Simulation summary

Calculations on D022 NbPd3 (-1.2% biaxial strain in the (001) plane) with PBEsol yield a calculated band gap of 0.00 eV.
With HSE06, we obtain for Au3Ag (space group Pmm2) a calculated band gap of 0.00 eV.